DFT results

* H3PO4-assisted hydrolysis of the Si–N bond in the SiCN cluster model Si(CH3)3-NHSiH3 in aqueous solution, adduct-free direct pathway, 1 M etchant, 3 added explicit waters: r2SCAN-D4/SMD//B3LYP-D4 (remark: this method missed its lab check) G_rel of the reactant complex (RC) at 25 °C, with the infinitely separated reactants set to zero 10.8 kJ/mol, ΔGTS vs. isolated reactants (Si–O formation + Si–N scission + H transfer, T = 25 °C) 48.1 kJ/mol, ΔG of the product complex vs. separated reactants (25 °C) -29.7 kJ/mol